optB88-vdW//r2SCAN+rVV10 predicts that the reaction Mo(CO)3(cht·H)* + H2 → MoH(CO)3* + cht·H2 on methylated amorphous SiO2 (a model of SiOCH), with 2.8 Si-CH3 and 1.4 OH per nm², carrying the product of O-H* + Mo(cht)(CO)3 → O-Mo(CO)3(cht·H)* (slab cell with a surface area of 1.45 nm²) (remark: not checked against measurements; a higher saddle may lie on the way; one patch of a glass that a learned potential made; the precursor's own reaction is doubtful; the slab may have a lower form) has an activation barrier (from the adsorbed state) of 1.06 eV and a transition-state energy (relative to the separated reactants) of 0.95 eV.
r2SCAN+rVV10 gives the reaction Co(CO)2* + H2 → Co(CO)(H2)* + CO on TiN(111), with a full layer of O in the places of the next N, and H on one O in three, carrying the product of O-H* + CoCp(CO)2 → O-Co(CO)2* + CpH (slab cell with a surface area of 0.93 nm²) (remark: the precursor's own reaction is doubtful) a Co-H distance at the transition state (a bond that the reaction forms) of 1.54 Å, a Co-C distance at the transition state (a bond that the reaction breaks) of 2.77 Å, a lower bound on the transition state's imaginary frequency of 64 cm-1 and a zero-point correction to the transition-state energy (relative to the separated reactants) of 0.13 eV.